DFT results

According to DFT-LDA, a neutral Mn-site vacancy (VMn) (next to 3 Se and 3 Te) in Mn3SeTe2 [P-3m1] (24-atom host supercell, chemical potentials taken from the elemental phases) (remark: doubtful: it includes the strain energy of another functional's geometry) has a ΔEf of -1.33 eV.
According to SevenNet-l3i5 (machine-learned potential), a neutral O-site vacancy (VO) (site 4 of 4) in ordered Mg0.25Zn0.75O [P3m1] (32-atom host supercell, chemical potentials taken from the elemental phases) has a ΔEf of 4.18 eV.
At the GGA-PBEsol level, a neutral Zn-site vacancy (VZn) in L12 Zn3Nb [Pm-3m] (32-atom host supercell, Zn-rich regime) shows a ΔEf of 2.47 eV.
According to r²SCAN, a neutral O-site vacancy (VO) (site 1 of 4) in yttrium niobate [P21] (24-atom host supercell, chemical potentials taken from the elemental phases) has a ΔEf of 5.82 eV.
At the LAK level, neutral Ga on the Te site (GaTe) (site 2 of 3) in ordered GaTe0.75Se0.25 [P3m1] (32-atom host supercell, chemical potentials taken from the elemental phases) (remark: doubtful: it includes the strain energy of another functional's geometry) shows a ΔEf of 1.97 eV.
At the PBE+D3(BJ) level, neutral Te on the In site (TeIn) in InSbSeTe2 [R3m] (35-atom host supercell, chemical potentials taken from the elemental phases) (remark: doubtful) shows a ΔEf of 1.09 eV.
At the MACE-MPA-0 (machine-learned potential) level, a neutral In-site vacancy (VIn) (next to 1 N) in In6NP5 [P2] (24-atom host supercell, chemical potentials taken from the elemental phases) shows a ΔEf of 2.85 eV.
At the SevenNet-0 (machine-learned potential) level, a neutral Al-site vacancy (VAl) (site 2 of 3) in hafnium trialuminide [C2/m] (32-atom host supercell, Al-rich regime) shows a ΔEf of 1.71 eV.